First-principles data

r2SCAN+rVV10 gives the etch step (*O)SiCl3 + HF(g) → *OH + SiCl3F(g) (HF breaking the last Si-O back bond; once the site has reacted with 2 HCl) on amorphous SiO2 with 4.1 OH per nm² (at the Si that starts bonded to O at 1.61, Cl at 2.01, Cl at 2.03 and Cl at 2.04 Å, whose 1.61 Å bond breaks, 1.45 nm² cell) (remark: not checked against measurements; a better way to the gas may need less; one patch of a glass that a learned potential made; one site of one small amorphous model; the surface is metastable, as it has a lower form) a desorption energy of the gaseous product of 0.33 eV.